DFT results

3C-SiC (F-43m) with B on 6.25% of the Si sites (3.0×10²¹ cm⁻³), periodic array of neutral dopants, at the undoped r2SCAN lattice; r2SCAN meta-GGA (remark: not checked against measurements); mean linear lattice strain if the cell were freed -0.634 %; linear lattice strain per dopant density -2.10 Å³; theoretical change in the band gap from the dopants' lattice strain alone -0.012 eV